Simulation summary

| compound | case | functional | remark | result |
|---|---|---|---|---|
| amorphous Ga-Zn oxide (Ga:Zn = 1:1) | Zn atom (bonded to 4 O at 1.86 to 2.00 Å), defect-free, quenched sample 4 | r²SCAN with semicore states | such values missed their lab check; a learned potential made the glass | electric quadrupole interaction constant C_Q(⁶⁷Zn) -14.7 MHz |
| gaseous Pd(C11H21N2)2 (C11H21N2 has SMILES CC(=CC(C)=NC(C)C)[N-]C(C)C) | from the P-1 crystal, 2 f.u. per primitive cell | rev-vdW-DF2 | - | total dipole moment μ_tot 0.23 D; ⟨Pd–N⟩ 2.054 Å |
| S substituting for one Al atom at a depth of 5.7 Å in Al-terminated NiAl(100) | - | r²SCAN+rVV10 on rescaled rev-vdW-DF2 geometries | the same calculation in rev-vdW-DF2 missed its lab check on pure metals; the clean slab may be magnetic | ΔE for host + H2S(g) → host with S replacing one Al + H2(g) + Al(s) 2.91 eV |
| reaction SiCl* → Cl* + Si* on Si-terminated TaSi2(10-12) precovered with 11.8 Si per nm² | cell cross-section 1.53 nm^2 | rev-vdW-DF2 | the surface itself rearranges; the layer rearranges into a higher form than its reference, and a lower one may exist | breaking Si-Cl bond distance at the TS 2.37 Å; imaginary frequency of the transition state (magnitude, rigid slab) 103 cm^-1; net Bader charge of the adsorbate at the transition state -0.21 e; change in forward activation energy on including zero-point energy -0.02 eV |